Simulation summary

Q: What does DFT-r2SCAN give for Ga3AgCa3Ge2 (space group P-62m)?
A: The (ρλ)_max (worst transport axis) is 36.9 ×10⁻¹⁶ Ω m².